{"compound": "MnGaAl", "space_group": "Amm2", "system": "Zn substituting for Al (site 1 of 2), 1 in 12", "method": "HSE06", "D(E) averaged from about 0.4 eV below to about 0.4 eV above EF [states/eV per atom]": 0.296, "spin polarisation near the Fermi level [%]": -13.32, "net magnetic moment of the simulation cell (spin only) [μ_B]": 32.19, "maximum spin magnetic moment on a single atom [μ_B]": 3.213}
{"compound": "vanadium cobalt gallium selenide (V3CoGaSe8)", "space_group": "#160", "system": "P_{Se} (next to 1 Ga and 3 V), sublattice concentration 1/16", "method": "MS-PBEl", "remark": "doubtful: the average over energy may be far from the value at the Fermi level itself, and can even change the other way", "D(E) averaged from about 0.4 eV below to about 0.4 eV above EF [states/eV per atom]": 0.273, "spin polarisation near the Fermi level [%]": 60.63}